DFT results

1. Sc-Mg-Pd compound Sc<sub>4</sub>MgPd<sub>5</sub> (space group #123), neutral point defect V<sub>Sc</sub>, at (0, 0, 0.4), Wyckoff 2g, in the Sc-rich regime: r2SCAN ΔE<sub>f</sub> without atomic relaxation 2.68 eV, Δμ<sub>tot</sub> 0.0 μ_B
2. Mo<sub>2</sub>SeS<sub>3</sub> (space group #187), neutral point defect V<sub>S</sub>, at (0, 0, 0.31), Wyckoff 2g, in the S-rich regime: r2SCAN+rVV10 ΔE<sub>f</sub> without atomic relaxation 3.38 eV, Δμ<sub>tot</sub> 0.0 μ_B
3. NiAs-type PtSb, neutral point defect V<sub>Sb</sub>, at the Sb-rich extreme: r2SCAN ΔE<sub>f</sub> without atomic relaxation 1.83 eV, Δμ<sub>tot</sub> 0.0 μ_B
4. B2 ScZn, neutral point defect V<sub>Zn</sub>, at the Zn-rich extreme: r2SCAN ΔE<sub>f</sub> without atomic relaxation 1.81 eV, Δμ<sub>tot</sub> 0.0 μ_B
5. Y-Pd-Al compound Y<sub>5</sub>PdAl<sub>4</sub> (space group #123), neutral point defect V<sub>Al</sub>, 2h site at (0.5, 0.5, 0.1), Al-rich conditions: r2SCAN ΔE<sub>f</sub> without atomic relaxation 1.31 eV, Δμ<sub>tot</sub> 0.0 μ_B
6. KSb(PO<sub>4</sub>)<sub>2</sub> (space group #148), neutral point defect V<sub>O</sub>, Wyckoff position 18f (0.02, 0.38, 0.88), in the O-rich limit: r2SCAN ΔE<sub>f</sub> without atomic relaxation 4.79 eV, Δμ<sub>tot</sub> 0.0 μ_B
7. Ca4Bi2Te (space group I-42d), neutral Ca vacancy, Ca-rich: r2SCAN+rVV10 ΔE<sub>f</sub> without atomic relaxation 3.52 eV
8. triclinic zinc molybdate, neutral point defect V<sub>O</sub>, Wyckoff position 2i (0.26, 0.87, 0.76), O-rich limit: r2SCAN ΔE<sub>f</sub> without atomic relaxation 5.26 eV, Δμ<sub>tot</sub> 0.0 μ_B